r2SCAN predicts that V₂Cu₄O₉ (P-1, #2) has an atomic volume of 13 Å³ per atom.